DFT results

Task: estimate the r2SCAN result for an O atom (bonded to 1 In, 1 Ga and 1 Zn; to 2 In, 1 Ga and 1 Zn without the defect; 2.87 Å from the defect) at an O vacancy holding two H (charge +2; as one H on metal and a hydroxyl; the missing O was bonded to 1 In, 1 Ga and 1 Zn; nearest metals In at 2.0 Å, Ga at 2.0 Å, Zn at 2.5 Å, Zn at 2.9 Å and Ga at 2.9 Å) in InGaZnO4 (amorphous, quench rate = 3 K/ps) (remark: not checked against measurements; a learned potential made the glass; without the cell's charged background, about 0.2 eV higher per unit of positive charge; with the core hole its sign may differ).
Answer: O 1s BE shift (initial state only) vs. mean O BE of the defect-free film 0.56 eV and change in the atom's initial-state O 1s binding energy on introducing the defect 0.17 eV

Q: What does r2SCAN give for an O atom (bonded to 2 In and 2 Zn; to 1 In and 3 Zn without the defect; 3.40 Å from the defect) at interstitial H (charge -1; as H on metal; nearest metals Zn at 1.6 Å, Zn at 1.9 Å, Zn at 2.1 Å, Zn at 2.3 Å and Zn at 3.0 Å) in amorphous In-Ga-Zn-O (In:Ga:Zn = 2:1:3) (remark: not checked against measurements; a learned potential made the glass; usually not the lowest form at this charge; without the cell's charged background, about 0.2 eV higher per unit of positive charge; with the core hole its sign may differ)?
A: The O 1s BE shift (initial state only) vs. mean O BE of the defect-free film is -0.93 eV and the change in the atom's initial-state O 1s binding energy on introducing the defect is 0.09 eV.

Task: estimate the r2SCAN result for an O atom (of a hydroxyl; neighbours Zn at 2.02 Å (which has 4 O), In at 2.23 Å (6 O), In at 2.50 Å (6 O); H at 0.993 Å; 0.99 Å from the defect) at interstitial H (charge +1; as a hydroxyl; nearest metals Zn at 2.1 Å, Zn at 2.4 Å, In at 2.6 Å, In at 2.7 Å and Zn at 2.7 Å) in amorphous In-Zn oxide (In:Zn = 1:3) (remark: not checked against measurements; a learned potential made the glass; includes a lasting rearrangement of the glass; without the cell's charged background, about 0.2 eV higher per unit of positive charge; with the core hole its sign may differ).
Answer: O 1s BE shift (initial state only) vs. mean O BE of the defect-free film 0.49 eV and change in the atom's initial-state O 1s binding energy on introducing the defect 1.02 eV

Q: What does r2SCAN give for an O atom (bonded to 3 In and 1 Ga; 3.00 Å from the defect) at an O vacancy holding two H (charge 0; as two H on metals; the missing O was bonded to 1 In, 1 Ga and 2 Zn; nearest metals In at 1.9 Å, Ga at 2.0 Å, Zn at 2.1 Å, Zn at 2.2 Å and Zn at 3.6 Å) in amorphous In-Ga-Zn-O (In:Ga:Zn = 2:1:1) (remark: not checked against measurements; a learned potential made the glass; with the core hole its sign may differ)?
A: The O 1s BE shift (initial state only) vs. mean O BE of the defect-free film is 0.20 eV and the change in the atom's initial-state O 1s binding energy on introducing the defect is -0.03 eV.

Task: estimate the r2SCAN result for an O atom (bonded to 1 Ga and 2 Zn; 3.70 Å from the defect) at an O vacancy (charge 0; the missing O was bonded to 2 Ga and 1 Zn; nearest metals Ga at 1.5 Å, Ga at 1.8 Å, Ga at 3.2 Å, Zn at 3.3 Å and Zn at 3.4 Å) in amorphous In-Ga-Zn oxide (In:Ga:Zn = 1:1:2) (remark: not checked against measurements; a learned potential made the glass; includes a lasting rearrangement of the glass; with the core hole its sign may differ).
Answer: O 1s BE shift (initial state only) vs. mean O BE of the defect-free film -0.62 eV and change in the atom's initial-state O 1s binding energy on introducing the defect -0.04 eV

Q: What does r2SCAN give for an O atom (bonded to 1 In and 2 Ga; 3.16 Å from the defect) at an O vacancy holding one H (charge +1; as H on metal; the missing O was bonded to 1 In and 3 Ga; nearest metals Ga at 2.1 Å, Ga at 2.1 Å, In at 2.2 Å, Ga at 2.4 Å and Ga at 3.2 Å) in amorphous oxide of In and Ga in the atomic ratio 1:2 (remark: not checked against measurements; a learned potential made the glass; without the cell's charged background, about 0.2 eV higher per unit of positive charge; with the core hole its sign may differ)?
A: The O 1s BE shift (initial state only) vs. mean O BE of the defect-free film is 0.27 eV and the change in the atom's initial-state O 1s binding energy on introducing the defect is 0.10 eV.

Task: estimate the r2SCAN result for an O atom (bonded to 2 In and 1 Ga; 3.91 Å from the defect) at interstitial H (charge -1; as a hydroxyl; nearest metals In at 2.6 Å, In at 2.7 Å, In at 2.9 Å, In at 2.9 Å and Ga at 3.2 Å) in amorphous In-Ga-Zn-O (In:Ga:Zn = 3:2:1) (remark: not checked against measurements; a learned potential made the glass; it may ionize in a larger cell; metals trap two of the electrons, and in HSE06 such forms are almost never as stable as charge +1; without the cell's charged background, about 0.2 eV higher per unit of positive charge; with the core hole its sign may differ).
Answer: O 1s BE shift (initial state only) vs. mean O BE of the defect-free film -0.27 eV and change in the atom's initial-state O 1s binding energy on introducing the defect 0.01 eV

Q: What does r2SCAN give for an O atom (bonded to 1 Ga and 3 Zn; 3.54 Å from the defect) at an O vacancy (charge +2; the missing O was bonded to 1 Ga and 3 Zn; nearest metals Ga at 2.1 Å, Zn at 2.4 Å, Zn at 2.4 Å, Zn at 2.6 Å and Zn at 2.9 Å) in amorphous In-Ga-Zn-O (In:Ga:Zn = 1:3:6) (remark: not checked against measurements; a learned potential made the glass; includes a lasting rearrangement of the glass; without the cell's charged background, about 0.2 eV higher per unit of positive charge; with the core hole its sign may differ)?
A: The O 1s BE shift (initial state only) vs. mean O BE of the defect-free film is 0.10 eV and the change in the atom's initial-state O 1s binding energy on introducing the defect is 0.09 eV.

Q: What does r2SCAN give for an O atom (bonded to 2 In and 1 Ga; 3.46 Å from the defect) at an O vacancy (charge 0; the missing O was bonded to 2 In and 1 Ga; nearest metals In at 1.7 Å, In at 2.3 Å, Ga at 2.4 Å, Ga at 3.1 Å and Zn at 3.5 Å) in amorphous In-Ga-Zn-O (In:Ga:Zn = 3:1:2) (remark: not checked against measurements; a learned potential made the glass; it may ionize in a larger cell; with the core hole its sign may differ)?
A: The O 1s BE shift (initial state only) vs. mean O BE of the defect-free film is -0.05 eV and the change in the atom's initial-state O 1s binding energy on introducing the defect is -0.12 eV.

Task: estimate the r2SCAN result for an O atom (neighbours Zn at 1.93 Å (which has 4 O), Zn at 1.96 Å (4 O), In at 2.09 Å (6 O)) in amorphous In-Ga-Zn-O (In:Ga:Zn = 5:1:6) (non-defective cell, melt-quench realization 3) (remark: not checked against measurements; a learned potential made the glass).
Answer: O 1s BE shift (initial state only) vs. mean O BE of the defect-free film -0.67 eV

Task: estimate the r2SCAN result for an O atom (bonded to 1 In, 1 Ga and 2 Zn; 3.79 Å from the defect) at interstitial H (charge -1; as a hydroxyl; nearest metals Zn at 2.4 Å, Ga at 2.5 Å, Ga at 2.6 Å, In at 2.8 Å and Ga at 2.8 Å) in amorphous In-Ga-Zn oxide (In:Ga:Zn = 2:1:2) (remark: not checked against measurements; a learned potential made the glass; the structure isn't a minimum in HSE06; it may ionize in a larger cell; metals trap two of the electrons, and in HSE06 such forms are almost never as stable as charge +1; includes a lasting rearrangement of the glass; without the cell's charged background, about 0.2 eV higher per unit of positive charge; with the core hole its sign may differ).
Answer: O 1s BE shift (initial state only) vs. mean O BE of the defect-free film 0.17 eV and change in the atom's initial-state O 1s binding energy on introducing the defect 0.14 eV

Task: estimate the r2SCAN result for an O atom (bonded to 3 In and 1 Zn; 3.04 Å from the defect) at an O vacancy holding two H (charge 0; as two H on metals; the missing O was bonded to 2 In and 1 Zn; nearest metals Zn at 1.9 Å, In at 2.0 Å, In at 2.1 Å, In at 3.1 Å and In at 3.4 Å) in amorphous oxide of In and Zn in the atomic ratio 1:1 (remark: not checked against measurements; a learned potential made the glass; includes a lasting rearrangement of the glass; with the core hole its sign may differ).
Answer: O 1s BE shift (initial state only) vs. mean O BE of the defect-free film -0.07 eV and change in the atom's initial-state O 1s binding energy on introducing the defect -0.04 eV

Q: What does r2SCAN give for an O atom (bonded to 1 Ga and 3 Zn; 3.27 Å from the defect) at interstitial H (charge +1; as a hydroxyl; nearest metals Zn at 2.5 Å, Zn at 2.5 Å, Zn at 2.5 Å, Zn at 2.9 Å and Ga at 2.9 Å) in amorphous oxide of Ga and Zn in the atomic ratio 1:2 (remark: not checked against measurements; a learned potential made the glass; without the cell's charged background, about 0.2 eV higher per unit of positive charge; with the core hole its sign may differ)?
A: The O 1s BE shift (initial state only) vs. mean O BE of the defect-free film is 0.65 eV and the change in the atom's initial-state O 1s binding energy on introducing the defect is 0.19 eV.

Task: estimate the r2SCAN result for an O atom (bonded to 3 Ga; 2.48 Å from the defect) at an O vacancy holding two H (charge +2; as one H on metal and a hydroxyl; the missing O was bonded to 3 Ga; nearest metals Ga at 1.8 Å, Ga at 1.8 Å, Ga at 2.6 Å, Ga at 3.1 Å and Ga at 3.5 Å) in amorphous Ga2O3 (remark: not checked against measurements; a learned potential made the glass; without the cell's charged background, about 0.2 eV higher per unit of positive charge; with the core hole its sign may differ).
Answer: O 1s BE shift (initial state only) vs. mean O BE of the defect-free film 0.27 eV and change in the atom's initial-state O 1s binding energy on introducing the defect 0.39 eV

Q: What does r2SCAN give for an O atom (bonded to 3 In and 1 Ga; 2.57 Å from the defect) at an O vacancy holding two H (charge 0; as two H on metals; the missing O was bonded to 4 In; nearest metals In at 2.2 Å, In at 2.2 Å, In at 2.2 Å, In at 2.3 Å and In at 3.7 Å) in amorphous In-Ga-Zn-O (In:Ga:Zn = 4:1:1) (remark: not checked against measurements; a learned potential made the glass; includes a lasting rearrangement of the glass; with the core hole its sign may differ)?
A: The O 1s BE shift (initial state only) vs. mean O BE of the defect-free film is 0.40 eV and the change in the atom's initial-state O 1s binding energy on introducing the defect is 0.23 eV.

Q: What does r2SCAN give for an O atom (bonded to 1 In and 2 Ga; 2.64 Å from the defect) at an O vacancy holding two H (charge 0; as two H on metals; the missing O was bonded to 3 In and 1 Ga; nearest metals Ga at 1.9 Å, In at 2.2 Å, In at 2.3 Å, In at 2.5 Å and In at 3.4 Å) in amorphous oxide of In and Ga in the atomic ratio 2:1 (remark: not checked against measurements; a learned potential made the glass; with the core hole its sign may differ)?
A: The O 1s BE shift (initial state only) vs. mean O BE of the defect-free film is 0.61 eV and the change in the atom's initial-state O 1s binding energy on introducing the defect is 0.06 eV.

Q: What does r2SCAN give for an O atom (bonded to 4 In; 3.91 Å from the defect) at an O vacancy holding two H (charge 0; as two H on metals; the missing O was bonded to 3 In and 1 Ga; nearest metals Ga at 1.9 Å, In at 2.3 Å, In at 2.3 Å, In at 2.4 Å and In at 3.5 Å) in amorphous In-Ga-Zn oxide (In:Ga:Zn = 5:1:3) (remark: not checked against measurements; a learned potential made the glass; with the core hole its sign may differ)?
A: The O 1s BE shift (initial state only) vs. mean O BE of the defect-free film is 0.15 eV and the change in the atom's initial-state O 1s binding energy on introducing the defect is 0.05 eV.

Task: estimate the r2SCAN result for an O atom (bonded to 2 Ga and 1 Zn; 2.63 Å from the defect) at interstitial H (charge -1; as a hydroxyl; nearest metals Ga at 2.4 Å, Ga at 2.6 Å, Ga at 2.6 Å, Ga at 2.8 Å and Zn at 2.8 Å) in amorphous oxide of Ga and Zn in the atomic ratio 5:1 (remark: not checked against measurements; a learned potential made the glass; it may ionize in a larger cell; metals trap two of the electrons, and in HSE06 such forms are almost never as stable as charge +1; includes a lasting rearrangement of the glass; without the cell's charged background, about 0.2 eV higher per unit of positive charge; with the core hole its sign may differ).
Answer: O 1s BE shift (initial state only) vs. mean O BE of the defect-free film -0.02 eV and change in the atom's initial-state O 1s binding energy on introducing the defect 0.11 eV

Task: estimate the r2SCAN result for an O atom (bonded to 1 In and 2 Ga; 3.09 Å from the defect) at interstitial H (charge -1; as a hydroxyl; nearest metals Ga at 2.5 Å, In at 2.7 Å, In at 3.0 Å, In at 3.0 Å and In at 3.3 Å) in amorphous In-Ga-Zn-O (In:Ga:Zn = 3:1:1) (remark: not checked against measurements; a learned potential made the glass; it may ionize in a larger cell; metals trap two of the electrons, and in HSE06 such forms are almost never as stable as charge +1; includes a lasting rearrangement of the glass; without the cell's charged background, about 0.2 eV higher per unit of positive charge; with the core hole its sign may differ).
Answer: O 1s BE shift (initial state only) vs. mean O BE of the defect-free film 0.21 eV and change in the atom's initial-state O 1s binding energy on introducing the defect -0.31 eV

Q: What does r2SCAN give for an O atom (bonded to 4 In; 2.68 Å from the defect) at an O vacancy holding two H (charge 0; as two H on metals; the missing O was bonded to 4 In; nearest metals In at 2.0 Å, In at 2.2 Å, In at 2.3 Å, In at 2.6 Å and In at 3.7 Å) in amorphous In2O3 (a-In2O3) (remark: not checked against measurements; a learned potential made the glass; with the core hole its sign may differ)?
A: The O 1s BE shift (initial state only) vs. mean O BE of the defect-free film is 0.01 eV and the change in the atom's initial-state O 1s binding energy on introducing the defect is 0.19 eV.